First-principles data

adsorbate-free Rh (111) facet, surface Rh atom (bonded to 9 Rh, and to C of the adsorbate; 0.1 Å above the adsorbate-free surface's top heavy atom) beside the adsorbed product of the step OMe* → O* + CH3* (earlier: OMe is adsorbed alone), adsorption density 1.01 nm⁻²
functional: RPBE ΔSCF on r²SCAN+rVV10 geometries
remark: the product may have lower forms
core-level Rh 3d5/2 binding energy (from the Fermi level, calibrated to one measured line): 307.08 eV
core-level Rh 3d5/2 binding-energy shift (relative to the substrate's own line): -0.14 eV